Computed values

[RPBE//rev-vdW-DF2] reaction Ru(cymene)* + O* → Ru(cyclo[C(CH(CH2)(CH3))CHCHC(CH3)CHCH])* + OH* on Ru(10-15), cymene: p-cymene: activation barrier from the separately adsorbed reactants = 1.55 eV
[HSE06 on r2SCAN+rVV10 geometries] Y in place of Hf paired with a vacancy of O at the 180° domain wall on (010) in polar orthorhombic (Pca21) Hf0.5Zr0.5O2, with the tetragonal pattern reversed and the polar layers in register, which is locally Pbca, cations ordered in planes that alternate along c, charge +1, defect at (0, 0, 0) and (-0.25, -0.25, 0.25) of the non-polar parent's cell, 3-fold O site, one defect per 53 Å² of wall (remark: not checked against measurements; uncorrected for its images' field, which can attract the wall; the defect changes its form as the wall passes): size of its energy difference between the two domains = 0.001 eV